Computed values

Compound, System, Method, Remark, Barrier height from the separately adsorbed reactants [eV]
MoOCl₄* + H* -> MoOCl₃* + HCl* on Mo/Si-terminated tetragonal MoSi₂ (110), -, r2SCAN+rVV10//rev-vdW-DF2, the same calculation in rev-vdW-DF2 missed its lab check, 1.33
Ir(CHD)* + O* → Ir* + cyclo-CH(O)CHCH₂CH₂CHCH* step on Ir(100), "chd: 1,3-cyclohexadiene", rev-vdW-DF2, "this method missed its lab check; the saddle is only one stage's, and another may be higher; DFT didn't follow the whole path", 2.15
the reaction RuCl2(CO)3* + B* → RuCl(CO)3* + BCl* on Ru(0001) precovered with 23.9 B per nm², 1.59 nm² cell, RPBE//rev-vdW-DF2, "an adsorbed state may be short-lived; the barrier may be too high, as the path starts above the reactants' lowest state; the surface itself rearranges; the layer rearranges into a higher form than its reference, and a lower one may exist; the search may have missed a lower arrangement of the layer", 2.30
the reaction Rh(acac)(CO)2* + O* → Rh(CH3C(O)CHC(CH2)O)(CO)2* + OH* on Rh(211) precovered with 7.9 O per nm², "1.78 nm² cell, acac: acetylacetonate", optB88-vdW//rev-vdW-DF2, "the same calculation in rev-vdW-DF2 missed its lab check on clean surfaces' barriers; the surface itself rearranges; the layer rearranges into a higher form than its reference, and a lower one may exist; the barrier may be too high, as the path starts above the reactants' lowest state", 1.80
surface reaction MoOCl₃(ads) + Zn(ads) → MoOCl₂(ads) + ZnCl(ads) on Mo(110) bearing 14.3 preadsorbed Zn per nm², cell cross-section 1.12 nm^2, optB88-vdW//rev-vdW-DF2, the same calculation in rev-vdW-DF2 missed its lab check on clean surfaces' barriers; a lower minimum lies just before the saddle; the top lies below the separated reactants or products, -0.02
MoO(NH₂)Cl₃(a) + H(a) → MoO(NH₂)Cl₂(a) + HCl(a) step on a β-Mo₂N(001) slab with both Mo and N in the terminating layer, -, r2SCAN+rVV10//rev-vdW-DF2, "the same calculation in rev-vdW-DF2 missed its lab check; a much lower path may exist; the path's real top is probably higher; only an estimate, as no saddle converged", 4.50
surface reaction Pt(CH₂CHCH₂)₂* + O* ⟶ Pt(CH₂CHCH₂)* + CH₂CH(CH₂)O* on the Pt(111) slab, -, RPBE//rev-vdW-DF2, "a much lower path may exist; only an estimate, as no saddle converged", 1.92
"NH₃* + I* → NH₂* + HI* reaction on η2-phase CuAl(001) (Al/Cu-terminated, b < c < a)", -, RPBE//rev-vdW-DF2, a lower minimum lies just before the saddle, 1.90
the reaction ZrHCp2Cl* + H* → ZrCp2Cl* + H2* on Al-terminated D023-ZrAl3(110), -, rev-vdW-DF2, this method missed its lab check, 1.15
the reaction Ru(OH)* + H* → Ru* + H2O* on Al/Ru-terminated RuAl(110), -, optB88-vdW//rev-vdW-DF2, "the same calculation in rev-vdW-DF2 missed its lab check; the saddle is only one stage's, and another may be higher; DFT didn't follow the whole path", 1.40
reaction Cu(dmap)* + H* → Cu* + Hdmap* on Al/Cu-terminated θ-CuAl2(101), "Hdmap: 1-dimethylamino-2-propanol, dmap: 1-dimethylamino-2-propoxide", r2SCAN+rVV10//rev-vdW-DF2, "the same calculation in rev-vdW-DF2 missed its lab check; the surface itself rearranges; only an estimate, as no saddle converged", 1.69
reaction Ti(N(CH3)2)2Cl2* + SiH3* → Ti(N(CH3)2)2Cl* + SiH3Cl* on Si/Ti-terminated C54-TiSi2(131) (axes a < b < c), -, rev-vdW-DF2, this method missed its lab check, 1.29